First-principles data

transition-state theory on rev-vdW-DF2//r²SCAN+rVV10 run on pristine (100) surface of TiN, tricarbonyl(trimethylenemethane)ruthenium adsorbed on a full inhibitor layer of benzenethiol (bound by PhSH → C6H5S* + ½ H2; 2.8 per nm²), less one molecule per cell,, supercell area 1.78 nm², p_gas = 10 Pa (remark: not checked against measurements; its electronic state is in doubt; with estimated vibrations) finished: log10 θeq of the intact molecule at 250 °C, neglecting reactions = -6.7
transition-state theory on rev-vdW-DF2//r²SCAN+rVV10 run on a-Si3N4 surface bearing 4.3 NH2 groups and 4.3 NH groups per nm², tetrakis(dimethylamido)hafnium adsorbed on a full inhibitor layer of hexafluoroacetylacetone (enol) (bound by Hhfac + NH2* → C5HO2F6* + NH3; 1.7 per nm²), less one molecule per cell,, supercell area 1.16 nm², p_gas = 10 Pa (remark: not checked against measurements; one patch of a glass that a learned potential made; the slab has a lower form; with estimated vibrations) finished: log10 θeq of the intact molecule at 250 °C, neglecting reactions = -7.4
transition-state theory on ωB97M-V//r²SCAN+rVV10 run on amorphous SiO2 film surface with an areal OH density of 4.1/nm², H2 adsorbed on a full inhibitor layer of methanesulfonic acid (bound by MeSO3H + OH* → CH3SO3* + H2O; 3.4 per nm²), supercell area 1.45 nm², p_gas = 10 Pa (remark: r2SCAN+rVV10 missed its lab check on layers' densities and losses; one patch of a glass that a learned potential made; the slab has a lower form) finished: log10 θeq of the intact molecule at 250 °C, neglecting reactions = -7.3
transition-state theory on rev-vdW-DF2//r²SCAN+rVV10 run on pristine Cu(111), tetrakis(dimethylamido)hafnium adsorbed on a full inhibitor layer of benzotriazole (bound by benzotriazole → C6H4N3* + ½ H2; 4.7 per nm²), supercell area 1.48 nm², p_gas = 10 Pa (remark: not checked against measurements; with estimated vibrations) finished: log10 θeq of the intact molecule at 250 °C, neglecting reactions = -10.4
transition-state theory on r²SCAN+rVV10 run on amorphous Al2O3 with 7.2 OH per nm², bis(cyclopentadienyl)dihydridomolybdenum adsorbed on a full inhibitor layer of acetic acid (bound by AcOH + OH* → C2H3O2* + H2O; 5.4 per nm²), 1.11 nm² cell, gas at 10 Pa (remark: not checked against measurements; one patch of a glass that a learned potential made; the reference layer relaxed to a lower form; the slab has a lower form; with estimated vibrations) finished: log10 θeq of the intact molecule at 250 °C, neglecting reactions = -7.8
transition-state theory on r²SCAN+rVV10 run on pristine Ru(0001), bis(ethylcyclopentadienyl)ruthenium adsorbed on a full inhibitor layer of ethanol (bound by EtOH → C2H5O* + ½ H2; 5.7 per nm²), less one molecule per cell,, supercell area 1.57 nm², p_gas = 10 Pa (remark: not checked against measurements; with estimated vibrations) finished: log10 θeq of the intact molecule at 250 °C, neglecting reactions = -8.4
transition-state theory on optB88-vdW//r²SCAN+rVV10 run on pristine W(110), bis(ethylcyclopentadienyl)ruthenium adsorbed on a full inhibitor layer of 3-hexyne (bound by hexyne → C6H9* + ½ H2; 3.4 per nm²), less one molecule per cell,, supercell area 1.48 nm², p_gas = 10 Pa (remark: not checked against measurements; with estimated vibrations) finished: log10 θeq of the intact molecule at 250 °C, neglecting reactions = -4.9
transition-state theory on rev-vdW-DF2//r²SCAN+rVV10 run on amorphous HfO2 film surface with an areal OH density of 6.7/nm², pivalic acid adsorbed, supercell area 1.19 nm², p_gas = 10 Pa (remark: not checked against measurements; one patch of a glass that a learned potential made) finished: log10 θeq of the intact molecule at 250 °C, neglecting reactions = -1.5
transition-state theory on rev-vdW-DF2//r²SCAN+rVV10 run on pristine Mo(110), tricarbonyl(cycloheptatriene)molybdenum adsorbed on a full inhibitor layer of bis(dimethylamino)dimethylsilane (bound by SiMe2(NMe2)2 → SiC6H17N2* + ½ H2; 2.0 per nm²), less one molecule per cell,, supercell area 1.54 nm², p_gas = 10 Pa (remark: not checked against measurements; the adsorbed molecule has taken so much charge that it has all but reacted; with estimated vibrations) finished: log10 θeq of the intact molecule at 250 °C, neglecting reactions = 0.0
transition-state theory on optB88-vdW//r²SCAN+rVV10 run on clean C54-TiSi2(001), HfCl4 adsorbed on a full inhibitor layer of acetylacetone (enol) (bound by Hacac → C5H7O2* + H*; 2.6 per nm²), less one molecule per cell,, supercell area 1.57 nm², p_gas = 10 Pa (remark: not checked against measurements; the slab has a lower form; with estimated vibrations) finished: log10 θeq of the intact molecule at 250 °C, neglecting reactions = 0.0